Simulation summary

SiH₂Cl₂* → SiHCl₂* + H* on Si-terminated IrSi(011) (b < a < c) with 19.1 Ir nm⁻² preadsorbed, periodic surface cell of 1.57 square nanometres by r2SCAN+rVV10//rev-vdW-DF2 (remark: not checked against measurements; the surface itself rearranges; it may split as it lands; an adsorbed state may be short-lived) → ΔE_r (each adsorbed species calculated separately) -2.12 eV
bare Al(111), ordered monolayer of the carboxylic acid C13H26O2 (R-COOH → RCOO* + ½ H2, R = dodecyl), 4.84 molecules per nm², 1 per cell by rev-vdW-DF2 (remark: not checked against measurements) → work function Φ of the uncoated substrate 4.32 eV
reaction Zr(N(CH3)2)3(Cp)* → Zr(CH3NCH2)(N(CH3)2)2(Cp)* + H* on Al-terminated D023-ZrAl3(110) by RPBE//rev-vdW-DF2 → E_a,app (from the gas-phase reactant) 1.50 eV
near-interface Ge dangling bond with two Si and one Ge back-bonds at SiO₂ on strain-relaxed Si₀.₇₅Ge₀.₂₅(001), 1.4 Å into the Si0.75Ge0.25 from interface 1, total charge 0, reaction: Ge• + HF → Ge-F + H by HSE06 + transition-state theory with a kT/h prefactor (remark: one path at one site in one model; the released atom ends up bonded, not free; not checked against measurements) → log10 k_f (k_f in s⁻¹, ZPE-corrected) at 125 °C -6.8, log10 k_f (k_f in s⁻¹, ZPE-corrected) at 400 °C 1.5, log10 k_r (s⁻¹, ZPE-corrected, T = 125 °C) 0.6, log10 k_r (s⁻¹, ZPE-corrected, T = 400 °C) 5.9